Computed values

Q: What does GGA-PBEsol give for Cd2MnS3 (space group Imm2, #44) ([010] axis strained uniaxially by +0.75%)?
A: The average volume per atom is 23.3 Å^3/atom.